Computed values

- 4H-CSi, (v_Si–O_C) defect complex, 4H polytype, charge 0, spin 1, on the hexagonal site of C and the quasi-cubic site of Si, about Cs symmetry, nucleus: Si with 4 C at 1.82 to 1.90 Å, 1.82 Å from the atom with the most spin, mean of 2 alike, the higher in isotropic coupling's size of 2 such: HSE06 (remark: the isotropic part lacks core polarization) ²⁹Si isotropic hyperfine coupling constant 14.5 MHz, anisotropic ²⁹Si hyperfine constant b (A∥ = a + 2b) 0.14 MHz
- diamond cubic Si (space group Fd-3m), (F_i–Au_Si) defect complex, charge -1, spin 1/2, about Cs symmetry, nucleus: Si with 4 Si at 2.35 to 2.36 Å, 3.79 Å from the atom with the most spin: PBEsol on HSE06 geometries (remark: a mean over unlike nuclei or directions; sensitive to the k-mesh; the isotropic part lacks core polarization) ²⁹Si isotropic hyperfine coupling constant -18.9 MHz, anisotropic ²⁹Si hyperfine constant b (A∥ = a + 2b) -3.39 MHz
- β-N4Si3, Fe_Si, charge -1, spin 5/2, about Cs symmetry, nucleus: Si with 4 N at 1.68 to 1.75 Å, 3.05 Å from the atom with the most spin, mean of 2 alike: PBEsol on HSE06 geometries (remark: the isotropic part lacks core polarization) ²⁹Si isotropic hyperfine coupling constant -4.75 MHz, anisotropic ²⁹Si hyperfine constant b (A∥ = a + 2b) -0.60 MHz
- alpha-quartz SiO2 (space group P3221), As on Si's site next to Ge on Si's site, charge 0, spin 1/2, about C1 symmetry, nucleus: Si with 4 O at 1.61 to 1.62 Å, 3.18 Å from the atom with the most spin: PBEsol on HSE06 geometries (remark: this charge is never the stable one; the isotropic part lacks core polarization) ²⁹Si isotropic hyperfine coupling constant -24.3 MHz, anisotropic ²⁹Si hyperfine constant b (A∥ = a + 2b) -1.48 MHz
- sinoite (N2OSi2), v_Si, charge -1, spin 1/2, about C1 symmetry, nucleus: Si with 1 O at 1.63 Å and 3 N at 1.71 to 1.74 Å, 1.71 Å from the atom with the most spin, the higher in isotropic coupling's size of 2 such: PBEsol on HSE06 geometries (remark: this charge is never the stable one; the isotropic part lacks core polarization) ²⁹Si isotropic hyperfine coupling constant 25.7 MHz, anisotropic ²⁹Si hyperfine constant b (A∥ = a + 2b) -0.97 MHz